First-principles data

DFT-r2SCAN run on tetragonal ordered BeSn0.5Si0.5P2 in I-4, no. 82 finished: √⟨u²⟩ per Cartesian component for Be at 298 K = 0.089 Å, √⟨u²⟩ per Cartesian component for Sn at 298 K = 0.077 Å, √⟨u²⟩ per Cartesian component for Si at 298 K = 0.074 Å, √⟨u²⟩ per Cartesian component for P at 298 K = 0.075 Å
r²SCAN+U run on trigonal BiFeSbO6 in P-3, no. 147 finished: √⟨u²⟩ per Cartesian component for Bi at 298 K = 0.067 Å, √⟨u²⟩ per Cartesian component for Fe at 298 K = 0.068 Å, √⟨u²⟩ per Cartesian component for Sb at 298 K = 0.057 Å, √⟨u²⟩ per Cartesian component for O at 298 K = 0.079 Å
DFT-r2SCAN run on tetragonal AgHg2AlS4 in I-42m, no. 121 finished: √⟨u²⟩ per Cartesian component for Ag at 298 K = 0.186 Å, √⟨u²⟩ per Cartesian component for Hg at 298 K = 0.183 Å, √⟨u²⟩ per Cartesian component for Al at 298 K = 0.109 Å, √⟨u²⟩ per Cartesian component for S at 298 K = 0.128 Å
DFT-r2SCAN run on Li2O2 in P-62m finished: √⟨u²⟩ per Cartesian component for Li at 298 K = 0.107 Å, √⟨u²⟩ per Cartesian component for O at 298 K = 0.091 Å
DFT-r2SCAN run on monoclinic Sr2Cu(OH)6 in P2_1/c, no. 14 finished: √⟨u²⟩ per Cartesian component for Sr at 298 K = 0.092 Å, √⟨u²⟩ per Cartesian component for Cu at 298 K = 0.090 Å, √⟨u²⟩ per Cartesian component for O at 298 K = 0.106 Å, √⟨u²⟩ per Cartesian component for H at 298 K = 0.154 Å
DFT-r2SCAN run on trigonal Mg2SiO4 in P-3m1, no. 164 finished: √⟨u²⟩ per Cartesian component for Mg at 298 K = 0.075 Å, √⟨u²⟩ per Cartesian component for Si at 298 K = 0.060 Å, √⟨u²⟩ per Cartesian component for O at 298 K = 0.071 Å
r²SCAN+rVV10 run on monoclinic GeAsP in P2_1, no. 4 finished: √⟨u²⟩ per Cartesian component for Ge at 298 K = 0.105 Å, √⟨u²⟩ per Cartesian component for As at 298 K = 0.106 Å, √⟨u²⟩ per Cartesian component for P at 298 K = 0.107 Å
DFT-r2SCAN run on hexagonal Ti4SiN3 in P6_3/mmc, no. 194 finished: √⟨u²⟩ per Cartesian component for Ti at 298 K = 0.057 Å, √⟨u²⟩ per Cartesian component for Si at 298 K = 0.093 Å, √⟨u²⟩ per Cartesian component for N at 298 K = 0.058 Å
r²SCAN+rVV10 run on Cs4HF3 in Pm-3m finished: √⟨u²⟩ per Cartesian component for Cs at 298 K = 0.160 Å, √⟨u²⟩ per Cartesian component for H at 298 K = 0.209 Å, √⟨u²⟩ per Cartesian component for F at 298 K = 0.172 Å
DFT-r2SCAN run on cubic MnCu7 in Fm-3m, no. 225 finished: √⟨u²⟩ per Cartesian component for Mn at 298 K = 0.074 Å, √⟨u²⟩ per Cartesian component for Cu at 298 K = 0.083 Å
r²SCAN+U+rVV10 run on monoclinic CrCl3 finished: √⟨u²⟩ per Cartesian component for Cr at 298 K = 0.103 Å, √⟨u²⟩ per Cartesian component for Cl at 298 K = 0.121 Å
DFT-r2SCAN run on orthorhombic NbNiB in Cmcm, no. 63 finished: √⟨u²⟩ per Cartesian component for Nb at 298 K = 0.050 Å, √⟨u²⟩ per Cartesian component for Ni at 298 K = 0.078 Å, √⟨u²⟩ per Cartesian component for B at 298 K = 0.062 Å